Computed values

Ca2 Mn1 O6 V1 (P4/mmm)
functional: SevenNet-0 (machine-learned potential)
elastic constant C44: 65.67 GPa

MnCo4Ni3 (P-4m2)
functional: MEAM (force field)
elastic constant C44: 94.02 GPa
Poisson's ratio (Hill average): 0.318
longitudinal speed of sound in a polycrystal: 5.851 km/s
transverse speed of sound in a polycrystal: 3.024 km/s
elastic Debye temperature: 451.1 K

Cu3 Mg2 O5 (R3m)
functional: SevenNet-0 (machine-learned potential)
elastic constant C44: 16.88 GPa
Poisson's ratio (Hill average): 0.409
longitudinal speed of sound in a polycrystal: 5.698 km/s
transverse speed of sound in a polycrystal: 2.240 km/s
elastic Debye temperature: 331.1 K

Al3 Cu2 Ni1 (P-3m1)
functional: MACE-MPA-0 (machine-learned potential)
elastic constant C44: 38.48 GPa
Poisson's ratio (Hill average): 0.365
longitudinal speed of sound in a polycrystal: 5.840 km/s
transverse speed of sound in a polycrystal: 2.692 km/s
elastic Debye temperature: 387.5 K

YInGa2N4 (I-4)
functional: PET-OMat-S+D3(BJ) (machine-learned potential)
elastic constant C44: 74.73 GPa
Poisson's ratio (Hill average): 0.339
longitudinal speed of sound in a polycrystal: 5.917 km/s
transverse speed of sound in a polycrystal: 2.917 km/s
elastic Debye temperature: 405.0 K

In1 Li3 (Fm-3m)
functional: GGA-PBE
elastic constant C44: 27.12 GPa
Poisson's ratio (Hill average): 0.259

As2 Ni2 Rb1 (I4/mmm)
functional: SevenNet-0 (machine-learned potential)
remark: doubtful: it relaxed to a cell whose proportions differ from the given one's by over 8%
elastic constant C44: 20.58 GPa
Poisson's ratio (Hill average): 0.304
longitudinal speed of sound in a polycrystal: 3.530 km/s
transverse speed of sound in a polycrystal: 1.874 km/s
elastic Debye temperature: 226.5 K

Al4 S1 Se1 Te2 (P3m1)
functional: PET-OMat-S+D3(BJ) (machine-learned potential)
elastic constant C44: 8.18 GPa
Poisson's ratio (Hill average): 0.249

Cd1 Hg4 Se1 Te4 (R3m)
functional: Stillinger-Weber (force field)
elastic constant C44: 14.49 GPa

TaVN2 (P3m1)
functional: PET-OMat-S (machine-learned potential)
elastic constant C44: 29.08 GPa
Poisson's ratio (Hill average): 0.426
longitudinal speed of sound in a polycrystal: 5.478 km/s
transverse speed of sound in a polycrystal: 1.962 km/s
elastic Debye temperature: 289.1 K

Co7 Fe8 Pd1 (P4/mmm)
functional: EAM (force field)
elastic constant C44: 122.4 GPa
Poisson's ratio (Hill average): 0.345
longitudinal speed of sound in a polycrystal: 5.574 km/s
transverse speed of sound in a polycrystal: 2.714 km/s
elastic Debye temperature: 401.2 K

Au1 Ge2 Pt1 Zn2 (R3m)
functional: PET-OMat-S (machine-learned potential)
elastic constant C44: 9.52 GPa
Poisson's ratio (Hill average): 0.438
longitudinal speed of sound in a polycrystal: 3.322 km/s
transverse speed of sound in a polycrystal: 1.104 km/s
elastic Debye temperature: 140.7 K

Cd4 S1 Se2 Te1 (P3m1)
functional: SevenNet-0 (machine-learned potential)
elastic constant C44: 10.46 GPa
Poisson's ratio (Hill average): 0.375
longitudinal speed of sound in a polycrystal: 3.300 km/s
transverse speed of sound in a polycrystal: 1.477 km/s
elastic Debye temperature: 158.7 K

Cr3 Ga2 Mo3 (R32)
functional: PET-OMat-S (machine-learned potential)
elastic constant C44: 105.8 GPa
Poisson's ratio (Hill average): 0.302
longitudinal speed of sound in a polycrystal: 6.276 km/s
transverse speed of sound in a polycrystal: 3.341 km/s
elastic Debye temperature: 464.0 K

Ca3 In2 (P4/mbm)
functional: SevenNet-l3i5 (machine-learned potential)
elastic constant C44: 19.06 GPa
Poisson's ratio (Hill average): 0.323
longitudinal speed of sound in a polycrystal: 3.583 km/s
transverse speed of sound in a polycrystal: 1.833 km/s
elastic Debye temperature: 192.3 K

Cr1 N2 Zr1 (P-6)
functional: SevenNet-l3i5 (machine-learned potential)
elastic constant C44: 16.90 GPa
Poisson's ratio (Hill average): 0.417
longitudinal speed of sound in a polycrystal: 6.621 km/s
transverse speed of sound in a polycrystal: 2.498 km/s
elastic Debye temperature: 379.9 K

Fe1 Ni2 O6 P1 (R3)
functional: MACE-MPA-0 (machine-learned potential)
elastic constant C44: 88.09 GPa

YSc2N3 (I4/mmm)
functional: GGA-PBEsol
elastic constant C44: 145.8 GPa
Poisson's ratio (Hill average): 0.197
longitudinal speed of sound in a polycrystal: 8.800 km/s
transverse speed of sound in a polycrystal: 5.408 km/s
elastic Debye temperature: 769.3 K

Y2InGaS6 (P-6m2)
functional: MACE-MPA-0 (machine-learned potential)
elastic constant C44: 29.80 GPa
Poisson's ratio (Hill average): 0.390
longitudinal speed of sound in a polycrystal: 4.817 km/s
transverse speed of sound in a polycrystal: 2.047 km/s
elastic Debye temperature: 238.6 K

MnCoO3 (R-3)
functional: GGA-PBE
elastic constant C44: 26.62 GPa
largest spin moment on one atom: 2.339 μB
Poisson's ratio (Hill average): 0.370
longitudinal speed of sound in a polycrystal: 6.717 km/s
transverse speed of sound in a polycrystal: 3.052 km/s
elastic Debye temperature: 482.6 K

Au1 Cu1 Sn2 (P-3m1)
functional: PET-MAD-S 1.6 (machine-learned potential)
elastic constant C44: 30.79 GPa

Ru1 Ti1 (Pm-3m)
functional: GGA-PBEsol
elastic constant C44: 95.33 GPa
Poisson's ratio (Hill average): 0.286
longitudinal speed of sound in a polycrystal: 6.737 km/s
transverse speed of sound in a polycrystal: 3.691 km/s
elastic Debye temperature: 506.4 K

Mn1 O6 Sr2 Zr1 (P4/mmm)
functional: PET-OMat-S (machine-learned potential)
remark: not the ground state
elastic constant C44: 79.09 GPa

Li2PbWO6 (P4/m)
functional: PET-MAD-S 1.6 (machine-learned potential)
elastic constant C44: 33.39 GPa